conversion of adsorbed Ni(tmeda)Cl2 and adsorbed Al(CH3)2 to adsorbed Ni(tmeda)Cl and adsorbed Al(CH3)2Cl on the Al/Ni termination of NiAl(110), tmeda: tetramethylethylenediamine / rev-vdW-DF2 (remark: this method puts whole depositions too far uphill) / reaction energy with each species adsorbed separately -1.15 eV
MFM capacitor at V = 0 (film: Pca21 Hf0.5Zr0.5O2 (001), both electrodes: Mo (110)), 8 cation planes thick, ordered alloy, bcc Mo strained to fit the film, abrupt single-domain model, polarization counted from cubic fluorite, with 1/2 O removed for each outermost cation at its top interface, polarized away from the top interface, planes counted from the interface that the polarization points away from / r2SCAN+rVV10 (remark: not checked against measurements) / out-of-plane polar off-centering of cations relative to anions in cation plane 2 0.28 angstrom / out-of-plane polar off-centering of cations relative to anions in cation plane 3 0.29 angstrom / out-of-plane polar off-centering of cations relative to anions in cation plane 4 0.29 angstrom / out-of-plane polar off-centering of cations relative to anions in cation plane 5 0.29 angstrom / out-of-plane polar off-centering of cations relative to anions in cation plane 6 0.30 angstrom / out-of-plane polar off-centering of cations relative to anions in cation plane 7 0.29 angstrom
reaction 1/2 [CoCl2]2(g) + 5/2 SiH3N(CH3)2(g) → CoSi2(s) + 1/2 SiCl4(g) + 5/2 HN(CH3)2(g) + 5/2 H2(g) / rev-vdW-DF2 (remark: this method missed its lab check, putting depositions too far uphill) / electronic reaction energy ΔE_r -3.42 eV / reaction free energy ΔG(T = 200 °C, p_i = 1 bar for each gas) -4.37 eV / reaction free energy ΔG(T = 300 °C, p_i = 1 bar for each gas) -4.58 eV / reaction free energy ΔG(T = 400 °C, p_i = 1 bar for each gas) -4.79 eV
bare Mo(110), tricarbonyl(cycloheptatriene)molybdenum adsorbed on a full inhibitor layer of bis(dimethylamino)dimethylsilane (bound by SiMe2(NMe2)2 → SiC6H17N2* + ½ H2; 2.0 per nm²), less one molecule per cell,, 1.54 nm² cell / transition-state theory on r2SCAN+rVV10 (remark: not checked against measurements; the adsorbed molecule has taken so much charge that it has all but reacted; with estimated vibrations) / activation energy for molecular desorption from the Arrhenius equation at 250 °C 5.93 eV / log₁₀ of the Arrhenius prefactor for desorption of the intact molecule, in s⁻¹, at 250 °C 21.3 / 150 °C rate constant for desorption as the intact molecule, as log10(k/s⁻¹) -49.4 / 250 °C rate constant for desorption as the intact molecule, as log10(k/s⁻¹) -35.8 / 350 °C rate constant for desorption as the intact molecule, as log10(k/s⁻¹) -26.7
initially bare (110)-oriented InP after a surface uptake of 6.1 × 10¹⁴ HF/cm², removal of one surface atom as PF3(g), 1.47 nm^2 surface supercell / HSE06//r2SCAN+rVV10 (remark: not checked against measurements; an upper bound) / energy of removal at the most favourable site found, using surface ligands where any are needed 1.68 eV
amorphous SiO2 with 4.1 OH per nm², reaction C5H9O2* + H2O → tBuCOOH + OH* at a full inhibitor layer of pivalic acid (bound by tBuCOOH + OH* → C5H9O2* + H2O; 2.8 per nm²), 1.45 nm² cell / rev-vdW-DF2//r2SCAN+rVV10 (remark: r2SCAN+rVV10 missed its lab check on layers' densities and losses; a higher saddle may lie on the way; one patch of a glass that a learned potential made; the slab has a lower form) / energy barrier with respect to the adsorbed state 0.73 eV / transition-state energy relative to the separated reactants 0.26 eV
gas-phase ion-pair formation e⁻ + SiCl3(dmae) → SiCl3⁻ + dmae⁺ (rearranged) + e⁻, dmae: 2-dimethylaminoethoxo / ωB97M-V//ωB97X-D3(BJ) (remark: not checked against measurements) / thermochemical reaction threshold ΔE(0 K) 6.94 eV
F on O's site in amorphous InGaZnO4 of low density (4.75 g/cm³), mean over sites / HSE06 (relaxed in HSE06) (remark: a learned potential made the glass; not checked against measurements; some of its traps are shallow in r2SCAN, and may ionise in a larger cell) / (+/-) level's depth below the conduction band minimum -0.25 eV
amorphous In2O3, O atom (bonded to 4 In; 2.68 Å from the defect) at an O vacancy holding one H (charge +1; as H on metal; the missing O was bonded to 4 In; nearest metals In at 1.9 Å, In at 2.2 Å, In at 2.3 Å, In at 2.5 Å and In at 3.7 Å) / DFT (r2SCAN) (remark: such values missed their lab check; a learned potential made the glass) / ¹⁷O NMR quadrupolar coupling parameter C_Q 3.08 MHz / quadrupolar asymmetry parameter η_Q 0.40
diamond cubic Si (space group Fd-3m), Gd on Si's site / DFT (r2SCAN) (remark: may be far off, from a poor partition) / gadolinium Bader net charge at a total defect charge of +1 1.43 e / gadolinium Bader net charge at a total defect charge of 0 1.46 e / gadolinium Bader net charge at a total defect charge of -1 1.48 e
V_O near the a-Al2O3/a-InGaZn4O7 interface, interface 1, depth 1.9 Å into a-Al2O3, 4 aluminum neighbors / hybrid DFT (HSE06) (remark: one site in one model; one charge is only metastable; not converged with the cell's size; a lower structure may be missing; this method missed its lab check) / defect level (+2/0) above E_V of a-InGaZn4O7 4.01 eV / (+2/0) charge transition level below the CBM of amorphous InGaZn4O7 -1.53 eV / defect level (+2/0) above E_V of a-Al2O3 3.97 eV / (+2/0) charge transition level below the CBM of amorphous Al2O3 1.47 eV
TS1 structure for attack of H3PO4 on Si(OH)3-OSiF3 (a molecular model of SiO2) leading to Si–O cleavage in water, 3 further explicit waters, etchant at 1 mol/L, associative path; at this point: Si-O forms / B3LYP-D4/C-PCM / distance between the central Si and the leaving O 1.692 angstrom / abs(ν_imag) 139 cm^-1 / interatomic distance r(Si-O) for the developing bond 2.315 angstrom / angle between the forming bond and the leaving-group bond 176 °
an isolated pair of neutral Al and Co atoms, lowest electronic state found, relative to the separate atoms / scalar-relativistic r2SCAN (remark: not checked against measurements; r2SCAN's free Co atom has a configuration that isn't the lowest in CCSD(T)) / potential energy of interaction with the atoms 1.4 Å apart 7.319 eV / potential energy of interaction with the atoms 1.5 Å apart 3.910 eV / potential energy of interaction with the atoms 1.6 Å apart 1.661 eV / potential energy of interaction with the atoms 1.8 Å apart -0.738 eV / potential energy of interaction with the atoms 2 Å apart -1.634 eV
the aqueous equilibrium [LaF3(H2O)5] ⇌ [LaF3(OH)(H2O)3]⁻ + H2O + H⁺ / r2SCAN-D4/SMD//B3LYP-D4 with no outer waters and a literature proton hydration energy (remark: the same calculation in ωB97M-V/SMD missed its lab check; the method's mean absolute error on like measurements is 4.0 log units) / pKa (25 °C) 14.1
clean Cu(111) surface, reaction BuNH2 → C4H10N* + H* (by C-H scission; BuNH2 = butylamine), simulation cell cross-section 0.88 nm² / r2SCAN+rVV10 (remark: this method missed its lab check on barriers) / energy barrier with respect to the adsorbed state 1.31 eV / transition-state energy relative to the separated reactants 0.08 eV
AlBrCl2 adsorbed on Al-terminated γ-TiAl(110) / rev-vdW-DF2 (remark: this method missed its lab check on binding energies) / harmonic-oscillator adsorption free energy at 10 Pa, 200 °C -0.72 eV / harmonic-oscillator adsorption free energy at 10 Pa, 300 °C -0.46 eV / harmonic-oscillator adsorption free energy at 10 Pa, 400 °C -0.20 eV
Xe + Hf system (two neutral atoms in free space), head-on approach along the lowest potential curve found, at the stated c.m. energy / scalar-relativistic CCSD(T) (remark: not checked against measurements) / distance of closest approach r_0 at E = 300 eV 1.009 angstrom
the gas-phase dissociative ionization e⁻ + HfI3 → HfI2⁺ + I + 2 e⁻ / ωB97M-V//ωB97X-D3(BJ) (remark: not checked against measurements; includes a large, rough spin-orbit shift) / thermochemical reaction threshold ΔE(0 K) 10.90 eV
thermal ALD of rhodium on Rh(111) with [RhCl(CO)2]2 as the precursor, followed by O2 and then H2, doses: 10 Pa for 2 s then 100 Pa for 10 s then 100 Pa for 10 s, with 5 s purges / a mean-field microkinetic model on r2SCAN+rVV10//rev-vdW-DF2 (worse than guessing on published processes) (remark: this model missed its lab check; the model has no sink for the precursor's carbon, so any that stays limits growth; no sign that the precursor is stable; the slab's lower magnetic state isn't used) / ALD process window, max. temperature (50–400 °C scanned) 325 °C
gas-phase ion-pair formation e⁻ + Au(CNMe) → Au⁺ + CNMe⁻ (as loosely held pieces) + e⁻, CNMe: methyl isocyanide / B2GP-PLYP-D3(BJ)//ωB97X-D3(BJ) (remark: not checked against measurements) / thermochemical reaction threshold ΔE(0 K) 10.43 eV
cubic Y2O3 (space group Ia-3), Al on Y's site next to Si on Y's site, charge -1, C1 symmetry, local vibrational mode: the 2nd highest of 5 found about its light atoms / DFT (r2SCAN) (remark: the structure may be metastable in r2SCAN) / fractional contribution to the kinetic energy of the mode from one oxygen atom located 1.79 Å from the defect aluminum 0.34 / fractional contribution to the kinetic energy of the mode from one oxygen atom located 1.73 Å from the defect silicon 0.28 / kinetic energy distribution (KED) fraction for the Al atom in the defect 0.14 / kinetic energy distribution (KED) fraction for the Si atom in the defect 0.10
Ge, silver interstitial defect (Ag_i), μ_i = μ_i(pure element) for every species / r2SCAN with HSE06 band edges (remark: an unsure finite-size correction; a lower state may be missing; not checked against measurements) / defect formation energy with E_F halfway between the VBM and CBM 2.44 eV / energetically most favorable charge state, Fermi level halfway between VBM and CBM 1 e
a free-standing (011) film of 8 cation layers cut from polar orthorhombic (Pca21) Hf0.5Zr0.5O2, polar axis c, Hf and Zr in alternate planes, with 1 × (O replaced by N on the positive face and H⁺ added on the negative face) per 37 Å² cell / HSE06 on r2SCAN+rVV10 geometries (remark: not checked against measurements; sensitive to the arrangement of H) / vacuum level (VL) offset of the +P face with respect to the −P face 0.33 eV
aqueous [Bi(CH3N5)(OH)(H2O)4]²⁺, pentagonal pyramidal, singlet, ligand bound by 1 ring N, protonated at ring N; ligand, in any protonation state: 5-aminotetrazolate / B3LYP-D4/C-PCM with 12 explicit outer waters / average distance between Bi and the coordinating ring N of the ligand 2.487 angstrom / average bismuth–hydroxide bond distance 2.138 angstrom / Bi–water bond distance (avg.) 2.539 angstrom / number of hydrogen bonds donated to outer-sphere water molecules 9 / number of H-bonds accepted from outer-shell waters 6